At the r2SCAN level, AgZnGaS3 [Cm] (-2% biaxial strain in the (001) plane) shows a hole effective mass m_h* harmonically averaged over directions of 1.036 mₑ, a ΔE vs. the undeformed cell of 5.416 meV/atom and a mean biaxial stress (tension positive) of -2.045 GPa.
According to PBEsol, orthorhombic B1 In1 Li2 S4 [Ama2, orthorhombic] has an atomic volume of 18.5 A^3/atom.
According to PBEsol, NiFe3O6 [Cmmm] (-3% uniaxial strain along [001]) has an average DOS within approximately ±0.2 eV of the Fermi level of 0.721 states/eV per atom, a spin polarization P close to the Fermi level of -8.70 % and a maximum local spin moment of 2.081 μB.
At the r2SCAN level, tetragonal RePt₂ intermetallic [I4₁/amd, tetragonal] (remark: doubtful: it includes the strain energy of another functional's geometry) shows a formation enthalpy of -0.02 eV/atom.
At the rVV10 level, monoclinic H4 O2 Pb2 S1 Se1 [Pc, monoclinic] shows a formation enthalpy of -0.30 eV/atom.
At the PBEsol level, cubic silver chromium manganese selenide (AgCr₄MnSe₈) [F4̄3m, cubic] (-2.4% biaxial strain in the (001) plane) shows a theoretical density of 5.864 g/cm^3, an avg. NN distance r_NN of 2.455 Å, a d_min(Ag–first shell) of 2.501 Å, a longest center-to-vertex distance in the Ag coordination polyhedron of 2.501 Å and an out-of-plane strain ε_⊥ for the (001) orientation of 3.127 %.
At the PET-OMat-S (machine-learned potential) level, trigonal gallium aluminum arsenide (GaAl₂As₃) [P3m1, trigonal] shows an atomic volume of 23.6 A^3/atom.
According to r2SCAN, Cr3Au5 [Cmmm] (at 6 GPa) (remark: not the ground state) has an average DOS within approximately ±0.2 eV of the Fermi level of 0.474 states/eV per atom, a spin polarization P close to the Fermi level of 32.99 % and a maximum local spin moment of 3.886 μB.
According to r2SCAN, monoclinic aluminum hafnium oxide (Al₂Hf₂O₇) [C2/m, monoclinic] has a hole effective mass m_h* harmonically averaged over directions of 1.674 mₑ.
According to r2SCAN+rVV10, monoclinic Cd1 Ge1 I4 [C2/m, monoclinic] (at 2 GPa) has a longest center-to-vertex distance in the I coordination polyhedron of 2.977 Å and a relative volume variation of -8.024 %.
At the r2SCAN level, monoclinic cobalt digermanide [C2/m, monoclinic] shows an atomic volume of 14.3 A^3/atom.
At the LAK level, tetragonal Al2 Cu2 Hf2 Ir1 Pt1 [P4̄m2, tetragonal] (on the lattice of Ti2IrPtCu2Al2) shows an average DOS within approximately ±0.2 eV of the Fermi level of 0.440 states/eV per atom.
According to PBEsol, hexagonal MoAu₅ intermetallic [P6̄2m, hexagonal] has a C13 of 133.0 GPa, a C33 of 283.0 GPa, a C44 of 37.11 GPa, a maximum local spin moment of 0.687 μB, a Poisson's ratio (Voigt–Reuss–Hill average) of 0.371 and a polycrystalline longitudinal elastic wave velocity v_l of 3.845 km/s.
At the r2SCAN level, tetragonal YCoIn₅ intermetallic [P4/mmm, tetragonal] shows a formation enthalpy of -0.32 eV/atom.
At the GW (G₀W₀@HSE06) level, CTe2 [P42/mnm] shows a calculated smallest valence-to-conduction band gap at the same k-point of 2.486 eV.
According to PBEsol, tetragonal thallium tungsten oxide (Tl₄WO₅) [I4, tetragonal] has an atomic volume of 17.7 A^3/atom.